{"formula": "ordered In0.5Ga0.5Se", "sg": "P4/mmm", "case": "+4.5% biaxial strain in the (001) plane, other dimensions held", "xc": "SCAN", "computed VBM–CBM gap [eV]": 0.00}